single Pt adatom on a MoS2 monolayer, unreacted with the surface; HSE06+D3(BJ)//r2SCAN+rVV10 (remark: the same calculation in r2SCAN+rVV10 missed its lab check); adatom adsorption energy vs. free atom, sign chosen so that positive means bound: 3.00 eV
a-In–Ga–Zn–O with cation ratio In:Ga:Zn = 2:1:2, In atom (neighbours O at 2.11, 2.19, 2.20, 2.20, 2.21 and 2.62 Å; nearest metal Zn at 3.09 Å; 4.89 Å from the defect) at an O vacancy (charge +1; the missing O was bonded to 2 In and 2 Zn; nearest metals In at 2.3 Å, In at 2.3 Å, Zn at 2.7 Å, Zn at 3.1 Å and In at 3.7 Å); r2SCAN meta-GGA (remark: a learned potential made the glass; it may ionize in a larger cell; this form is never the stable one in HSE06); l = 0 component of the spin population in the atom's PAW augmentation sphere: 0.009 electrons; p component of the local spin magnetization in the PAW sphere: 0.002 electrons; d-orbital spin population in the atom's PAW sphere: 0.000 electrons
OH adsorbate on Si(111) with a complete Si–Cl termination layer, coverage 0.87 per nm², intact; RPBE-D3//r2SCAN+rVV10 (remark: not checked against measurements); E_ad (negative values indicate attraction to the surface): -1.56 eV
a-InGaZnO4, metal with the most spin at an O vacancy (charge +1); r2SCAN meta-GGA (remark: not checked against measurements; a learned potential made the glass; this method's Ga and In couplings were 30 to 70% too small in two measured radicals; the isotropic part lacks core polarization; such forms are almost never the stable ones; most sites may ionize in a larger cell; some sites ionize in HSE06); isotropic ¹¹⁵In hyperfine coupling (mean over 24 sites where that is In): 2917 MHz; Fermi-contact term of the ¹¹⁵In hyperfine interaction (lowest value among 24 sites where that atom is In): 1057 MHz; isotropic part of the ¹¹⁵In hyperfine tensor (highest across 24 sites where the atom concerned is In): 4638 MHz; scatter (1σ) of the isotropic ¹¹⁵In hyperfine coupling (over 24 sites where that is In): 1030 MHz; isotropic ¹¹⁵In hyperfine coupling (mean over the 16 sites where it's bonded to 4 O): 3242 MHz; isotropic ¹¹⁵In hyperfine coupling (mean over the 8 sites where it's bonded to 5 O): 2266 MHz
TiN in Fm-3m, vacancy-mediated Ag diffusion, on Ti's site, paired with a vacancy of Ti; HSE06 on r2SCAN geometries (remark: not checked against measurements; a hybrid on so coarse a k-mesh is unreliable in a metal; activation energies built on it missed their lab check); migration energy for three-dimensional diffusion: 3.29 eV
isolated system of one neutral potassium atom and one neutral osmium atom, lowest electronic state found, classical scattering by the repulsive part of the potential, Os striking K at rest, by laboratory energy; scalar-relativistic r2SCAN (remark: not checked against measurements); nuclear stopping cross-section S_n(E) at E = 587 eV: 693 eV Å²; nuclear stopping cross-section S_n(E) at E = 1760 eV: 1310 eV Å²; nuclear stopping cross-section S_n(E) at E = 5865 eV: 2430 eV Å²; nuclear stopping cross-section S_n(E) at E = 17596 eV: 3790 eV Å²
surface decomposition of SiF3N(CH3)2* to SiF2N(CH3)2* + F* on the Si termination of TaSi2(10-12); rev-vdW-DF2 (remark: not checked against measurements); ΔE_rxn (species adsorbed separately): -0.78 eV
0.25 ML O(hcp)/Ru(0001)-(2×2), Si atom (bonded to N and 3 C) of intact adsorbed SiMe3(NEt2), coverage 0.99 per nm²; r2SCAN ΔSCF on r2SCAN+rVV10 geometries (remark: its lab check passed, but had no case like this; the hole is probably overscreened in this small cell); Fermi-referenced Si 2p3/2 XPS binding energy calibrated to a single measured peak: 100.46 eV